CoIn₃ (space group Pnma, No. 62) / DFT-r2SCAN / Vzz(Co): -2.42 ×10²¹ V/m² / asymmetry parameter of the electric field gradient at Co: 0.67 / modulus of the cobalt nuclear quadrupole coupling e²Qq/h: 24.5 MHz / frequency of the uppermost Co NQR line: 5.01 MHz
NiFe₂(PO₄)₂ (space group P2₁, No. 4) / DFT-HSE06 / calculated electronic band gap: 3.37 eV
KZnNpO5 (space group C2/c) / r2SCAN shifted to the HSE06 gap with spin–orbit coupling / long-wavelength refractive index: 2.05 / high-frequency dielectric constant: 4.19 / n at 589 nm: 2.16 / long-wavelength refractive-index anisotropy: 0.032 / Δn at 589 nm: 0.044 / optical absorption edge at 1 μm⁻¹ (direct transitions only): 2.65 eV
La₂PtZn₄Ge₃ (space group P-4m2, No. 115) / DFT-r2SCAN / volumetric mass density: 8.15 g/cm3